DFT results

Q: What does HSE06 give for rhombohedral Sr3CaRhO6(02-21) (R-3c) (outermost layer O (out of SrCaO2), subsurface O and Sr, from the bulk band edges)?
A: The electron affinity (EA) is 3.84 eV.

Q: What does HSE06 give for tetragonal Ba2Ca2BiSbS(112) (I4mm) (outermost layer a half-occupied layer of S, subsurface Bi, from the bulk band edges)?
A: The electron affinity (EA) is 3.21 eV.

Task: estimate the r2SCAN+U result for a (110) slab of cubic Ni2TiO4 (nickel orthotitanate) (Fd-3m) (outermost layer a half-occupied layer of NiO2, subsurface NiTiO2, from the bulk band edges).
Answer: electron affinity (EA) 3.53 eV

Q: What does r²SCAN give for rhombohedral ZnAlAsSe(11-20) (R3m) (outermost layer ZnAlAsSe, subsurface ZnAlAsSe, from the bulk band edges)?
A: The electron affinity (EA) is 3.71 eV.

Q: What does r2SCAN+rVV10 give for δ-germanium disulfide(110) (outermost layer a half-occupied layer of S, subsurface GeS, from the bulk band edges)?
A: The electron affinity (EA) is 4.17 eV.

Q: What does r²SCAN give for the (110) surface of LaB3O6 (C2/c) (ending in O over O and B, from the bulk band edges)?
A: The electron affinity (EA) is 2.23 eV.

Task: estimate the HSE06 result for monoclinic HfVO4(001) (C2/m) (outermost layer O, subsurface O and HfV, from the bulk band edges).
Answer: electron affinity (EA) 3.99 eV

Task: estimate the r2SCAN+U result for the (001) surface of MgMo2O5 (Cmcm) (ending in O over Mo, from the bulk band edges).
Answer: electron affinity (EA) 3.96 eV

Task: estimate the HSE06 result for the (100) surface of In7GaP8 (F-43m) (ending in half a plane of In over 4 P, from the bulk band edges).
Answer: electron affinity (EA) 3.63 eV

Task: estimate the r²SCAN result for a (101) slab of tetragonal Bi2O2Te (bismuth oxytelluride) (I4/mmm) (outermost layer a half-occupied layer of Te, subsurface O, from the bulk band edges).
Answer: electron affinity (EA) 4.97 eV

Q: What does r2SCAN+U give for trigonal MnPtTeO6(0001) (P-31c) (outermost layer a half-occupied layer of Mn, subsurface 3 O, from the bulk band edges)?
A: The electron affinity (EA) is 4.04 eV.

Q: What does r2SCAN+U give for rhombohedral Ba2MnB6O12(10-11) (R-3) (outermost layer O, subsurface O, from the bulk band edges)?
A: The electron affinity (EA) is 1.27 eV.

Task: estimate the r²SCAN result for the (110) surface of HfSi2O6 (C2/c) (ending in O over HfO, from the bulk band edges).
Answer: electron affinity (EA) 1.26 eV

Task: estimate the HSE06 result for wolframite-type scandium tantalate(010) (outermost layer 2 O, subsurface Sc, from the bulk band edges).
Answer: electron affinity (EA) 2.28 eV

Task: estimate the r²SCAN result for a (10-10) slab of trigonal Cs2HfF6 (cesium hexafluorohafnate) (P-3m1) (outermost layer Cs, subsurface F, from the bulk band edges).
Answer: electron affinity (EA) -0.53 eV

Task: estimate the r²SCAN result for tetragonal spinel lithium zinc niobate(100) (P4322) (outermost layer a half-occupied layer of Li, subsurface 2 O, from the bulk band edges).
Answer: electron affinity (EA) 3.04 eV